| Formula | Space group | Case | Method | Remark | Result |
|---|---|---|---|---|---|
| ZnEt2 adsorbed on fluorinated α-Al2O3(0001), with 5.1 terminal F and 5.1 bridging F per nm² | - | coverage 0.73 per nm², intact | r²SCAN+rVV10 | at best metastable, as a reacted form is lower in r2SCAN+rVV10; a bond of the surface opens | shortest bond from adsorbate C to surface Al 2.04 Å; largest change in Zn-C bond length on adsorption 0.223 Å; largest change in C-C bond length on adsorption 0.012 Å; largest change in C-H bond length on adsorption 0.010 Å |
| bare (110) surface of RuAl | - | ordered monolayer of the carboxylic acid C7H6O2 (R-COOH → RCOO* + ½ H2, R = phenyl), 3.19 molecules per nm², 2 per cell | rev-vdW-DF2 | this kind of calculation missed its lab check; r2SCAN+rVV10's magnetism here may be an artefact; such tilts were far too large; a carboxylate has bent over, and binds through its carbon too; a ring has leant over, and binds through its carbons | mean tilt of the tails from the surface normal 44.5 degrees |
| ordered Hf₀.₅Zr₀.₅O₂ | No. 7 | H–H defect pair (Hᵢ–Hᵢ), polar orthorhombic phase, Hf and Zr in alternate (001) planes, charge -2, C1 symmetry, local vibrational mode: the highest of 6 | DFT (r2SCAN) | - | share of the mode's kinetic energy (on the defect's H with the shorter distance to its nearest Zr) 0.96 |
| 4H-SiC | No. 186 | substitutional Rh on the Si site, 4H polytype, charge -1, spin 1, on the hexagonal site of Si, about Cs symmetry, nucleus: C with 4 Si at 1.87 to 1.89 Å, 4.77 Å from the atom with the most spin, mean of 4 alike | r²SCAN on HSE06 geometries | the ground state is unsure | net spin on the atom (in its Voronoi cell) 0.017 electrons |
| wurtzite ZnO | No. 186 | vacancy–Ag defect pair (V_Zn–Ag_Zn), charge 0, spin 1/2, about Cs symmetry | hybrid DFT (HSE06) | - | net spin on all the Ag atoms 0.00 electrons; net spin on all the O atoms 0.99 electrons; net spin on all the Zn atoms 0.01 electrons |
| O vacancy near the interface of SiO2 on Si3N4 (model 2) | - | 0.6 Å into the amorphous SiO2 from interface 1, at a site bonded to 2 Si | hybrid DFT (HSE06) | one site in one model; one charge is only metastable; this method missed its lab check | transition level above valence band of amorphous Si3N4 (-1/-2) 4.65 eV; transition level below conduction band of amorphous Si3N4 (-1/-2) -0.21 eV; transition level above valence band of amorphous SiO2 (-1/-2) 7.39 eV; transition level below conduction band of amorphous SiO2 (-1/-2) 0.08 eV |
| O_i near the m-ZrO₂(001)/a-SiO₂ interface | - | 4.1 Å into the amorphous SiO2 from interface 1, bonded to 2 Si at charge 0, bonded to 2 Si at charge -2 | DFT (r2SCAN) | one site in one model; a metastable level in HSE06; the defect moves or rebonds away from this site; the same calculation in HSE06 missed its lab check | transition level above valence band of monoclinic ZrO2 (0/-1) 2.66 eV |
| gas-phase Nb(CH₃)₃Cl₂ + OH abstraction product complex before separation into Nb(CH₂)(CH₃)₂Cl₂ and H₂O | - | doublet | ωB97M-V//ωB97X-D3(BJ) | not checked against measurements | enthalpy at 298 K relative to the separated reactants -100.1 kJ/mol |
| short-circuited Pt/o-Hf₀.₅Zr₀.₅O₂/Pt heterostructure (polar Pca2_1 phase, all layers (111)-oriented) | - | 6 cation planes thick, ordered alloy, fcc Pt strained to fit the film, abrupt single-domain model, polarization counted from cubic fluorite, with 1/2 H added for each outermost cation at its top interface, polarized away from the top interface | PBEsol on r²SCAN+rVV10 geometries | not checked against measurements | out-of-plane electric field in the film (negative if it opposes the polarization) 1.6 MV/cm |
| substitutional F on the O site in amorphous In-Zn-O (In:Zn = 1:1) | - | mean over sites | DFT (r2SCAN) | a learned potential made the glass; not checked against measurements; a lower hop is often missed; one hop doesn't show how mobile it is; the sites that gave a value needn't be typical | lowest single-hop barrier (charge +1, F moves to another place) 1.67 eV |
| bare (100) surface of MgO | - | ordered monolayer of C6H6O (R-OH → RO* + H*, R = phenyl, H* on a surface anion), 4.55 molecules per nm², 2 per cell | rev-vdW-DF2 | this kind of calculation missed its lab check; such changes were mostly too negative; protons moved, so the layer isn't quite the equation's product | change in work function on coating (the step in the vacuum level, with no band bending) 0.84 eV |
| homogeneous gas-phase protolytic reaction between Rh(NH₂)₂Cl and NH₃ producing Rh(NH₂)₃ and HCl | - | - | r²SCAN-D4//ωB97X-D3(BJ) | the same calculation in ωB97M-V missed its lab check on activation energies; DFT didn't confirm the whole path; the saddle lies below the separated products; part of the path wasn't followed, so the barrier may be higher | transition-state enthalpy at 298 K (relative to the separated reactants, singlet path) 32.3 kJ/mol |
| a-In-Zn-O (cation ratio In:Zn = 1:2) | - | Zn atom (with a share of the trapped electrons; neighbours O at 1.93, 1.99 and 2.15 Å; nearest metal Zn at 2.36 Å; 2.96 Å from the defect) at interstitial H (charge -1; as a hydroxyl; nearest metals Zn at 2.2 Å, Zn at 2.5 Å, Zn at 2.6 Å, In at 2.8 Å and In at 2.9 Å) | DFT (r2SCAN) | a learned potential made the glass; it may ionize in a larger cell; metals trap two of the electrons, and in HSE06 such forms are almost never as stable as charge +1 | gain of s electrons in the atom's sphere (relative to the same atom without the defect) 0.10 |
| Ru₂Al₃ | No. 139 | bound S–vacancy pair, with the vacancy on the Al site,, the lowest of the inequivalent Al sites, S next to 4 Ru and 5 Al, including the vacancy's formation, S taken from S2 gas, removed Al referred to the pure element | PBEsol on rescaled r²SCAN geometries | not checked against measurements | solution energy (without zero-point energy) -0.49 eV; solution energy (with zero-point energy from r2SCAN) -0.45 eV |
| amorphous In-Ga oxide (In:Ga = 1:1) | - | Ga atom (neighbours O at 1.85, 1.85, 1.93 and 1.96 Å; nearest metal In at 3.05 Å; 1.97 Å from the defect) at an O vacancy with one H 3.2 Å away (charge 0; as H on metal; the missing O was bonded to 1 In and 2 Ga; the metals nearest to the vacant site are In at 1.6 Å, Ga at 2.0 Å, Ga at 2.7 Å, Ga at 3.5 Å and In at 3.7 Å) | DFT (r2SCAN) | not checked against measurements; a learned potential made the glass; this method's Ga and In couplings were 30 to 70% too small in two measured radicals; the isotropic part lacks core polarization; this form is never the stable one in HSE06 | isotropic ⁶⁹Ga hyperfine coupling 109 MHz; principal ⁶⁹Ga hyperfine value (smallest in size) 89.0 MHz; principal ⁶⁹Ga hyperfine value (middle in size) 93.0 MHz; principal ⁶⁹Ga hyperfine value (largest in size) 144 MHz |
| diamond (C) | - | substitutional Sb, charge 0, spin 1/2, about C3v symmetry, nucleus: C with 4 C at 1.53 to 1.57 Å, 2.97 Å from the atom with the most spin, mean of 3 alike | r²SCAN on HSE06 geometries | the cell is far too small for this state; in a test radical the isotropic part was over 25% off the all-electron value | isotropic ¹³C hyperfine coupling a 34.7 MHz; axial ¹³C hyperfine coupling b (A∥ = a + 2b) 0.93 MHz |
| amorphous In-Ga-Zn oxide (In:Ga:Zn = 5:1:6) | - | Ga atom (bonded to 4 O; 2.55 Å from the defect) at interstitial H (charge +1; as a hydroxyl; nearest metals Zn at 2.4 Å, Ga at 2.5 Å, In at 2.7 Å, In at 2.7 Å and In at 3.0 Å) | DFT (r2SCAN) | such values missed their lab check; a learned potential made the glass; includes a lasting rearrangement of the glass | quadrupole coupling C_Q of ⁷¹Ga 14.6 MHz; field-gradient asymmetry η 0.12 |
| ZrC | Fm-3m | In migration by the vacancy mechanism, on C's site, paired with a vacancy of C | DFT (r2SCAN) | not checked against measurements; activation energies built on it missed their lab check | migration barrier (in all three dimensions) 3.39 eV; top of the highest hop in which the guest moves (above the lowest guest-vacancy pair) 1.86 eV |
| interstitial H in amorphous In-Ga-Sn-Zn oxide (In:Ga:Sn:Zn = 2:1:1:2) | - | mean over sites | DFT (r2SCAN) | a learned potential made the glass; not checked against measurements | lowest single-hop barrier (charge +1, the proton moves to another O) 0.72 eV |
| Nb₅B₆ | No. 65 | with the a axis shorter than b | PBEsol + Boltzmann transport | the same calculation in r2SCAN missed its lab check | phonon-limited resistivity at 373 K (along a) 13.7 μΩ cm; phonon-limited resistivity at 373 K (along b) 15.4 μΩ cm; phonon-limited resistivity at 373 K (along c) 17.3 μΩ cm; phonon-limited resistivity at 373 K (averaged over directions) 15.3 μΩ cm |
| reaction 1/2 [ScCl3]2(g) + 5/2 SiH2Cl2(g) → ScSi(s) + 3/2 SiHCl3(g) + 7/2 HCl(g) | - | - | rev-vdW-DF2 | this method missed its lab check, putting depositions too far uphill | electronic reaction energy 3.73 eV; reaction free energy with each gas at 1 bar (200 °C) 2.67 eV; reaction free energy with each gas at 1 bar (300 °C) 2.46 eV; reaction free energy with each gas at 1 bar (400 °C) 2.25 eV |
| monoclinic ZrO2 | P21/c | Sr on Zr's site next to Ta on Zr's site, charge 0, spin 1/2, about C1 symmetry, nucleus: Zr with 7 O at 2.04 to 2.24 Å, 3.13 Å from the atom with the most spin | hybrid DFT (HSE06) | this charge is never the stable one; the isotropic part is numerically unsure by about 3 MHz; the isotropic part lacks core polarization | principal ⁹¹Zr hyperfine value (smallest in size) 4.13 MHz; principal ⁹¹Zr hyperfine value (middle in size) 4.16 MHz; principal ⁹¹Zr hyperfine value (largest in size) 4.69 MHz |
| gaseous Al(CH3)Cl2 | - | 10 Pa in 100 Pa of N2 | unimolecular rate theory on ωB97M-V//PBE0-D3(BJ) | this method missed its lab check on main-group rates | log10 of an upper bound on the total one-step unimolecular decomposition rate in s⁻¹ (100 °C) -32.6 |
| one Rh adatom at the triangular-microfaceted B step of the Al(111) surface | - | - | DFT (PBEsol) | the same calculation in r2SCAN+rVV10 missed its lab check on barriers; the adatom is metastable, as it's lower once it enters or rearranges the surface | hopping barrier on the upper terrace 0.193 eV; barrier for descending the step by a hop, from its upper edge 0.502 eV; Ehrlich-Schwoebel barrier by a hop (descent saddle less terrace saddle) 0.498 eV; barrier for descending the step by exchange, from its upper edge 0.006 eV; Ehrlich-Schwoebel barrier by exchange (descent saddle less terrace saddle) 0.003 eV |